cubic Pb2ScTaO6, free holes | HSE06 + spin-orbit coupling | Seebeck coefficient at 600 K (doping 1e+18 per cm³) 602 μV/K | Seebeck coefficient at 600 K (doping 1e+19 per cm³) 404 μV/K | Seebeck coefficient at 600 K (doping 1e+20 per cm³) 216 μV/K | Seebeck coefficient at 600 K (doping 1e+21 per cm³) 98 μV/K
Ba2SeS (R-3m), Cl on S's site, in the growth that favours it most | r2SCAN+rVV10 with HSE06 band edges (remark: further charges may be stable) | formation energy with Fermi level in mid gap -1.32 eV
PdPt10In6 (C2/m, no. 12) | r²SCAN | field gradient's asymmetry (Pd) 0.17
La2Pt4AuSi3 (P-4m2, no. 115) | r²SCAN | quadrupole coupling size (Au) 179 MHz | highest NQR line (Au) 89.7 MHz
I4/mmm BaO2(001) on Fd-3m ZnGa2O4(100) | r2SCAN+rVV10 | interface dipole -0.89 eV
Cu5Au2Ge (I4/mmm, no. 139), Au-197 Moessbauer spectrometry | r²SCAN | quadrupole splitting (Au) 0.40 mm/s | field gradient Vzz (Au) 3.78 ×10²¹ V/m² | field gradient's asymmetry (Au) 0.00
CaMgHgCl6 (P-31c) | r2SCAN+rVV10 | field gradient Vzz (Hg) 3.00 ×10²¹ V/m² | field gradient's asymmetry (Hg) 0.00 | quadrupole coupling size (Hg) 28.0 MHz | highest NQR line (Hg) 14.0 MHz
Na3AuO2 (P42/mnm, no. 136) | r2SCAN + spin-orbit coupling (remark: The holes are so heavy that they may hop rather than move in bands, which the calculation assumes) | undoped Seebeck coefficient with scattering by density of states (900 K) -1110 μV/K
AlGaAs2(001) [zincblende (100)]/ZnSnAs2(100), lattice match 4 | r2SCAN+rVV10 with dielectric-dependent hybrid r2SCAN band edges (remark: not checked against measurements) | valence offset (film less substrate) -0.47 eV | conduction offset (film less substrate) 0.76 eV
a-Ti0.8Ta0.2O2.1/GaN | r²SCAN (remark: a learned potential made the glass) | insulator density 3.971 g/cm³ | insulator's optical permittivity 4.258
film of WC(10-10) on MgSc2S4(100) | r2SCAN+rVV10 with HSE06 band edges (remark: this method failed a lab check: a barrier's change between two metals on one substrate) | electron barrier 0.84 eV | hole barrier 1.77 eV
glassy B18Co7Fe75 | r²SCAN (remark: a learned potential made the glass; the density missed its lab check) | Young's modulus 155.391 GPa
Ag12Au6Al (R-3) | r²SCAN | field gradient Vzz (Au) 11.2 ×10²¹ V/m² | field gradient's asymmetry (Au) 0.63 | quadrupole coupling size (Au) 148 MHz | highest NQR line (Au) 79.0 MHz
Y8RuAu2 (C2/m, no. 12) | r²SCAN | quadrupole coupling size (Au) 272 MHz | highest NQR line (Au) 141 MHz
Mg3VIr4 (P4/mmm, no. 123), Ir-193 Moessbauer spectrometry | r²SCAN | quadrupole splitting (Ir) -0.60 mm/s | field gradient Vzz (Ir) -3.48 ×10²¹ V/m² | field gradient's asymmetry (Ir) 0.86
MgV1.75Al0.25O4 (I41/a, no. 88), random substitutional alloy | r2SCAN+U | net spin moment 0.00 μB/atom
Ti3NiIr2Al3 (P-62m, no. 189) | r²SCAN | field gradient Vzz (Ir) 27.9 ×10²¹ V/m² | field gradient's asymmetry (Ir) 0.00 | quadrupole coupling size (Ir) 551 MHz | highest NQR line (Ir) 276 MHz
Ga(010) bonded to rock salt-type MgO(001) | r2SCAN+rVV10 | spacing 3.01 Å
Sr5Ta4O15 (P-3c1, no. 165), mobile electrons | HSE06 + spin-orbit coupling | Seebeck coefficient at 900 K (doping 1e+18 per cm³) -720 μV/K | Seebeck coefficient at 900 K (doping 1e+19 per cm³) -522 μV/K | Seebeck coefficient at 900 K (doping 1e+20 per cm³) -330 μV/K | Seebeck coefficient at 900 K (doping 1e+21 per cm³) -167 μV/K
ordered Sc0.25Ga0.75N (Cm, no. 8) | r²SCAN | rms displacement along one axis at 0 K (Sc) 0.040 Å | rms displacement along one axis at 0 K (Ga) 0.036 Å | rms displacement along one axis at 0 K (N) 0.051 Å
film of FeB(001) on AlP(110) | r2SCAN+rVV10 with HSE06 band edges (remark: this method failed a lab check: a barrier's change between two metals on one substrate) | electron barrier 0.99 eV | hole barrier 1.27 eV
Ba2YBiO6 (R-3, no. 148), at 300 kelvin | r²SCAN | frequency below which heat is carried in 100 nm grains (50%) 112 cm-1 | frequency below which heat is carried in 100 nm grains (90%) 302 cm-1
Ba8Au2S (C2/m, no. 12), Au-197 Moessbauer spectrometry | r²SCAN | quadrupole splitting (Au) -0.66 mm/s | field gradient Vzz (Au) -6.17 ×10²¹ V/m² | field gradient's asymmetry (Au) 0.22
S73Sb11Se16 glass | r²SCAN | static dielectric constant 6.652
Ge(111) on top of Si(111) | r2SCAN+rVV10 | work of separation 3.20 J/m² | interface dipole 0.33 eV
Mo(110) on top of Cu2O(110) | r2SCAN+rVV10 | interface dipole 0.78 eV
CeCoOs (Imma, no. 74), Os-189 Moessbauer spectrometry | r²SCAN | quadrupole coupling (Os) -17.05 mm/s | field gradient Vzz (Os) -23.9 ×10²¹ V/m² | field gradient's asymmetry (Os) 0.40
La3Ir2Pd2Ge4 (Immm, no. 71) | r²SCAN | field gradient Vzz (Ir) -1.96 ×10²¹ V/m² | field gradient's asymmetry (Ir) 0.28 | quadrupole coupling size (Ir) 38.6 MHz | highest NQR line (Ir) 19.6 MHz
benitoite-type KMgP3O9, K_{Mg}, at the chemical potential limit most favorable to the defect | r2SCAN with HSE06 band edges (remark: further charges may be stable) | formation energy with Fermi level at valence band top (charge 0) 2.33 eV | formation energy with Fermi level at valence band top (charge -1) 4.03 eV
TaNiIrPt (I-4m2, no. 119), Ir-193 Moessbauer spectrometry | r²SCAN | quadrupole splitting (Ir) 0.70 mm/s | field gradient Vzz (Ir) 4.53 ×10²¹ V/m² | field gradient's asymmetry (Ir) 0.00
Ti2CoPt2CuZn2 (P-4m2, no. 115) | r2SCAN + spin-orbit coupling | orbital moments (spins along c, Co) 0.043 μB | orbital moments (spins along a, Co) 0.043 μB
Pd(111) bonded to γ-LiAlO2-type LiAlO2(100) | r2SCAN+rVV10 | spacing 2.13 Å